First-principles data

With PBEsol, we obtain for Nd2BiO2 (I4/mmm) (+1% biaxial strain in the (001) plane) a net spin moment of 1.23 μB per atom.

With revTPSS, we obtain for Hg₅MnSe₂Te₄ (Cm) a net spin moment of 0.42 μB per atom.

Calculations on TiV₂Ir₅ (Ibam) with PBE yield a net spin moment of 0.00 μB per atom.

With TPSS, we obtain for Heusler Co2MnGa (Fm-3m) a net spin moment of 1.02 μB per atom. In experiments on it, the saturation moment per atom is 1.01 μB (cubic Heusler).